An In atom (bonded to 5 O; 3.84 Å from the defect) at an O vacancy holding one H (charge -1; as H on metal; the missing O was bonded to 1 In and 2 Ga; nearest metals Ga at 1.5 Å, Zn at 1.6 Å, Zn at 2.3 Å, Ga at 2.5 Å and Ga at 3.0 Å) in glassy InGaZnO4 was studied in r2SCAN meta-GGA (remark: such values missed their lab check, which had only other elements; a learned potential made the glass; metals trap two of the electrons, and in HSE06 such forms are almost never as stable as charge +1; the sign means little, as η is near 1), where its nuclear quadrupole interaction constant C_Q(¹¹⁵In) equals -131 MHz and its EFG asymmetry parameter η equals 0.93.
Within r2SCAN meta-GGA, an In atom (bonded to 5 O; 3.88 Å from the defect) at an O vacancy holding two H (charge +2; as one H on metal and a hydroxyl; the missing O was bonded to 3 In; nearest metals In at 1.8 Å, In at 2.3 Å, In at 2.3 Å, In at 3.2 Å and In at 3.6 Å) in amorphous mixed oxide of indium, gallium and zinc in the atomic proportions 10:1:1 (remark: such values missed their lab check, which had only other elements; a learned potential made the glass) is found to have a nuclear quadrupole interaction constant C_Q(¹¹⁵In) of 171 MHz and an EFG asymmetry parameter η of 0.56.